Calculated properties

r2SCAN meta-GGA run on Mg3ZnSn2O8 in Imm2, neutral Sn vacancy, 28-atom cell, from the pure elements finished: defect formation energy = 10.89 eV